binary-encounter-Bethe (BEB) theory on Hartree-Fock orbitals with an ωB97M-V threshold run on gaseous AsH2(iPr), name: isopropylarsine (remark: not checked against measurements) finished: total electron-impact ionization cross section at 10 eV = 0.174 Å², total electron-impact ionization cross section at 12 eV = 0.670 Å², total electron-impact ionization cross section at 15 eV = 2.01 Å², total electron-impact ionization cross section at 20 eV = 4.97 Å², total electron-impact ionization cross section at 30 eV = 9.14 Å², total electron-impact ionization cross section at 50 eV = 12.3 Å²
binary-encounter-Bethe (BEB) theory on Hartree-Fock orbitals with an ωB97M-V threshold run on gaseous PtH, name: platinum monohydride (remark: not checked against measurements; its ionization threshold is unsure; Hartree-Fock's electronic state may differ from DFT's) finished: total electron-impact ionization cross section at 10 eV = 0.0703 Å², total electron-impact ionization cross section at 12 eV = 0.592 Å², total electron-impact ionization cross section at 15 eV = 1.79 Å², total electron-impact ionization cross section at 20 eV = 3.54 Å², total electron-impact ionization cross section at 30 eV = 5.59 Å², total electron-impact ionization cross section at 50 eV = 7.02 Å²
binary-encounter-Bethe (BEB) theory on Hartree-Fock orbitals with an ωB97M-V threshold run on gaseous AlMe2(OSiMe3), name: dimethyl(trimethylsiloxo)aluminium (remark: not checked against measurements) finished: total electron-impact ionization cross section at 10 eV = 0.0541 Å², total electron-impact ionization cross section at 12 eV = 0.503 Å², total electron-impact ionization cross section at 15 eV = 2.07 Å², total electron-impact ionization cross section at 20 eV = 7.29 Å², total electron-impact ionization cross section at 30 eV = 14.6 Å², total electron-impact ionization cross section at 50 eV = 20.5 Å²
binary-encounter-Bethe (BEB) theory on Hartree-Fock orbitals with an ωB97M-V threshold run on gaseous RhCl(PF3)2, name: chlorobis(trifluorophosphine)rhodium (remark: not checked against measurements; Hartree-Fock's electronic state may differ from DFT's) finished: total electron-impact ionization cross section at 10 eV = 0.0903 Å², total electron-impact ionization cross section at 12 eV = 0.532 Å², total electron-impact ionization cross section at 15 eV = 1.82 Å², total electron-impact ionization cross section at 20 eV = 4.23 Å², total electron-impact ionization cross section at 30 eV = 9.24 Å², total electron-impact ionization cross section at 50 eV = 14.7 Å²
binary-encounter-Bethe (BEB) theory on Hartree-Fock orbitals with an ωB97M-V threshold run on gaseous NiPr2, name: diisopropylaminyl radical (remark: not checked against measurements) finished: total electron-impact ionization cross section at 10 eV = 0.106 Å², total electron-impact ionization cross section at 12 eV = 0.334 Å², total electron-impact ionization cross section at 15 eV = 1.43 Å², total electron-impact ionization cross section at 20 eV = 5.17 Å², total electron-impact ionization cross section at 30 eV = 11.1 Å², total electron-impact ionization cross section at 50 eV = 16.2 Å²
binary-encounter-Bethe (BEB) theory on Hartree-Fock orbitals with an ωB97M-V threshold run on gaseous SnCl(NH2)2, name: diamidochlorotin (remark: not checked against measurements) finished: total electron-impact ionization cross section at 10 eV = 0.226 Å², total electron-impact ionization cross section at 12 eV = 0.605 Å², total electron-impact ionization cross section at 15 eV = 2.10 Å², total electron-impact ionization cross section at 20 eV = 4.81 Å², total electron-impact ionization cross section at 30 eV = 8.50 Å², total electron-impact ionization cross section at 50 eV = 11.4 Å²
binary-encounter-Bethe (BEB) theory on Hartree-Fock orbitals with an ωB97M-V threshold run on gaseous W(PF3)3, name: tris(trifluorophosphine)tungsten (remark: not checked against measurements; Hartree-Fock's electronic state may differ from DFT's) finished: total electron-impact ionization cross section at 10 eV = 0.563 Å², total electron-impact ionization cross section at 12 eV = 1.53 Å², total electron-impact ionization cross section at 15 eV = 2.83 Å², total electron-impact ionization cross section at 20 eV = 5.19 Å², total electron-impact ionization cross section at 30 eV = 11.1 Å², total electron-impact ionization cross section at 50 eV = 17.3 Å²
binary-encounter-Bethe (BEB) theory on Hartree-Fock orbitals with an ωB97M-V threshold run on gaseous tBu-amd, name: the neutral radical of the N,N'-di-tert-butylacetamidinato ligand (remark: not checked against measurements) finished: total electron-impact ionization cross section at 10 eV = 0.0985 Å², total electron-impact ionization cross section at 12 eV = 0.481 Å², total electron-impact ionization cross section at 15 eV = 2.29 Å², total electron-impact ionization cross section at 20 eV = 8.36 Å², total electron-impact ionization cross section at 30 eV = 17.9 Å², total electron-impact ionization cross section at 50 eV = 26.3 Å²
binary-encounter-Bethe (BEB) theory on Hartree-Fock orbitals with an ωB97M-V threshold run on gaseous [CuBr]2, name: copper monobromide dimer (remark: not checked against measurements; Hartree-Fock's electronic state may differ from DFT's) finished: total electron-impact ionization cross section at 10 eV = 0.0753 Å², total electron-impact ionization cross section at 12 eV = 0.670 Å², total electron-impact ionization cross section at 15 eV = 2.28 Å², total electron-impact ionization cross section at 20 eV = 5.02 Å², total electron-impact ionization cross section at 30 eV = 8.54 Å², total electron-impact ionization cross section at 50 eV = 11.7 Å²
binary-encounter-Bethe (BEB) theory on Hartree-Fock orbitals with an ωB97M-V threshold run on gaseous CoCl2(C2H4), name: dichloro(ethylene)cobalt (remark: not checked against measurements; Hartree-Fock's electronic state may differ from DFT's) finished: total electron-impact ionization cross section at 10 eV = 0.0113 Å², total electron-impact ionization cross section at 12 eV = 0.240 Å², total electron-impact ionization cross section at 15 eV = 1.90 Å², total electron-impact ionization cross section at 20 eV = 4.91 Å², total electron-impact ionization cross section at 30 eV = 9.22 Å², total electron-impact ionization cross section at 50 eV = 12.9 Å²
binary-encounter-Bethe (BEB) theory on Hartree-Fock orbitals with an ωB97M-V threshold run on gaseous MgI(NH2), name: amidoiodomagnesium (remark: not checked against measurements) finished: total electron-impact ionization cross section at 10 eV = 0.171 Å², total electron-impact ionization cross section at 12 eV = 1.41 Å², total electron-impact ionization cross section at 15 eV = 3.42 Å², total electron-impact ionization cross section at 20 eV = 6.12 Å², total electron-impact ionization cross section at 30 eV = 9.09 Å², total electron-impact ionization cross section at 50 eV = 10.8 Å²
binary-encounter-Bethe (BEB) theory on Hartree-Fock orbitals with an ωB97M-V threshold run on gaseous Al(OMe), name: methoxoaluminium (remark: not checked against measurements) finished: total electron-impact ionization cross section at 10 eV = 0.318 Å², total electron-impact ionization cross section at 12 eV = 0.911 Å², total electron-impact ionization cross section at 15 eV = 2.00 Å², total electron-impact ionization cross section at 20 eV = 3.60 Å², total electron-impact ionization cross section at 30 eV = 5.78 Å², total electron-impact ionization cross section at 50 eV = 7.33 Å²
binary-encounter-Bethe (BEB) theory on Hartree-Fock orbitals with an ωB97M-V threshold run on gaseous Al(iBu)3, name: triisobutylaluminium (TIBA) (remark: not checked against measurements) finished: total electron-impact ionization cross section at 10 eV = 0.443 Å², total electron-impact ionization cross section at 12 eV = 1.18 Å², total electron-impact ionization cross section at 15 eV = 4.25 Å², total electron-impact ionization cross section at 20 eV = 12.2 Å², total electron-impact ionization cross section at 30 eV = 23.9 Å², total electron-impact ionization cross section at 50 eV = 33.6 Å²
binary-encounter-Bethe (BEB) theory on Hartree-Fock orbitals with an ωB97M-V threshold run on gaseous SiCl2(NMe3), name: dichloro(trimethylamine)silicon (remark: not checked against measurements) finished: total electron-impact ionization cross section at 10 eV = 0.546 Å², total electron-impact ionization cross section at 12 eV = 1.18 Å², total electron-impact ionization cross section at 15 eV = 3.16 Å², total electron-impact ionization cross section at 20 eV = 7.42 Å², total electron-impact ionization cross section at 30 eV = 13.7 Å², total electron-impact ionization cross section at 50 eV = 18.7 Å²
binary-encounter-Bethe (BEB) theory on Hartree-Fock orbitals with an ωB97M-V threshold run on gaseous C(OH), name: hydroxocarbon (remark: not checked against measurements) finished: total electron-impact ionization cross section at 10 eV = 0.122 Å², total electron-impact ionization cross section at 12 eV = 0.284 Å², total electron-impact ionization cross section at 15 eV = 0.563 Å², total electron-impact ionization cross section at 20 eV = 1.16 Å², total electron-impact ionization cross section at 30 eV = 2.24 Å², total electron-impact ionization cross section at 50 eV = 3.25 Å²
binary-encounter-Bethe (BEB) theory on Hartree-Fock orbitals with an ωB97M-V threshold run on gaseous Pt(OH)2, name: dihydroxoplatinum (remark: not checked against measurements; its ionization threshold is unsure; Hartree-Fock's electronic state may differ from DFT's; a ground state's spin is unsure) finished: total electron-impact ionization cross section at 10 eV = 0.0144 Å², total electron-impact ionization cross section at 12 eV = 0.148 Å², total electron-impact ionization cross section at 15 eV = 0.856 Å², total electron-impact ionization cross section at 20 eV = 2.59 Å², total electron-impact ionization cross section at 30 eV = 5.34 Å², total electron-impact ionization cross section at 50 eV = 7.83 Å²
binary-encounter-Bethe (BEB) theory on Hartree-Fock orbitals with an ωB97M-V threshold run on gaseous AlCl(OH2), name: aquachloroaluminium (remark: not checked against measurements) finished: total electron-impact ionization cross section at 10 eV = 0.536 Å², total electron-impact ionization cross section at 12 eV = 1.18 Å², total electron-impact ionization cross section at 15 eV = 2.60 Å², total electron-impact ionization cross section at 20 eV = 4.70 Å², total electron-impact ionization cross section at 30 eV = 7.25 Å², total electron-impact ionization cross section at 50 eV = 8.94 Å²
binary-encounter-Bethe (BEB) theory on Hartree-Fock orbitals with an ωB97M-V threshold run on gaseous Hf(NH2)3(NMe2), name: triamido(dimethylamido)hafnium (remark: not checked against measurements; Hartree-Fock's electronic state may differ from DFT's) finished: total electron-impact ionization cross section at 10 eV = 0.396 Å², total electron-impact ionization cross section at 12 eV = 1.35 Å², total electron-impact ionization cross section at 15 eV = 3.23 Å², total electron-impact ionization cross section at 20 eV = 7.41 Å², total electron-impact ionization cross section at 30 eV = 13.5 Å², total electron-impact ionization cross section at 50 eV = 18.6 Å²
binary-encounter-Bethe (BEB) theory on Hartree-Fock orbitals with an ωB97M-V threshold run on gaseous SnH(OH)2, name: hydridodihydroxotin (remark: not checked against measurements) finished: total electron-impact ionization cross section at 10 eV = 0.158 Å², total electron-impact ionization cross section at 12 eV = 0.387 Å², total electron-impact ionization cross section at 15 eV = 1.03 Å², total electron-impact ionization cross section at 20 eV = 2.60 Å², total electron-impact ionization cross section at 30 eV = 4.96 Å², total electron-impact ionization cross section at 50 eV = 6.91 Å²
binary-encounter-Bethe (BEB) theory on Hartree-Fock orbitals with an ωB97M-V threshold run on gaseous WO(OH)2, name: dihydroxooxotungsten (remark: not checked against measurements; Hartree-Fock's electronic state may differ from DFT's) finished: total electron-impact ionization cross section at 10 eV = 0.383 Å², total electron-impact ionization cross section at 12 eV = 0.775 Å², total electron-impact ionization cross section at 15 eV = 1.37 Å², total electron-impact ionization cross section at 20 eV = 3.13 Å², total electron-impact ionization cross section at 30 eV = 5.90 Å², total electron-impact ionization cross section at 50 eV = 8.35 Å²
binary-encounter-Bethe (BEB) theory on Hartree-Fock orbitals with an ωB97M-V threshold run on gaseous AsFCl, name: chlorofluoroarsenic (remark: not checked against measurements) finished: total electron-impact ionization cross section at 10 eV = 0.115 Å², total electron-impact ionization cross section at 12 eV = 0.329 Å², total electron-impact ionization cross section at 15 eV = 1.03 Å², total electron-impact ionization cross section at 20 eV = 2.57 Å², total electron-impact ionization cross section at 30 eV = 4.86 Å², total electron-impact ionization cross section at 50 eV = 6.78 Å²
binary-encounter-Bethe (BEB) theory on Hartree-Fock orbitals with an ωB97M-V threshold run on gaseous ZnHPh, name: hydrido(phenyl)zinc (remark: not checked against measurements) finished: total electron-impact ionization cross section at 10 eV = 0.367 Å², total electron-impact ionization cross section at 12 eV = 1.28 Å², total electron-impact ionization cross section at 15 eV = 3.05 Å², total electron-impact ionization cross section at 20 eV = 6.27 Å², total electron-impact ionization cross section at 30 eV = 10.9 Å², total electron-impact ionization cross section at 50 eV = 14.8 Å²
binary-encounter-Bethe (BEB) theory on Hartree-Fock orbitals with an ωB97M-V threshold run on gaseous SiH3(SiMe3), name: (trimethylsilyl)silane (remark: not checked against measurements) finished: total electron-impact ionization cross section at 10 eV = 0.0927 Å², total electron-impact ionization cross section at 12 eV = 0.537 Å², total electron-impact ionization cross section at 15 eV = 2.13 Å², total electron-impact ionization cross section at 20 eV = 6.18 Å², total electron-impact ionization cross section at 30 eV = 11.8 Å², total electron-impact ionization cross section at 50 eV = 15.9 Å²
binary-encounter-Bethe (BEB) theory on Hartree-Fock orbitals with an ωB97M-V threshold run on gaseous ZnMe2(SMe2), name: (dimethyl sulfide)dimethylzinc (remark: not checked against measurements) finished: total electron-impact ionization cross section at 10 eV = 0.318 Å², total electron-impact ionization cross section at 12 eV = 1.06 Å², total electron-impact ionization cross section at 15 eV = 2.84 Å², total electron-impact ionization cross section at 20 eV = 6.84 Å², total electron-impact ionization cross section at 30 eV = 12.7 Å², total electron-impact ionization cross section at 50 eV = 17.5 Å²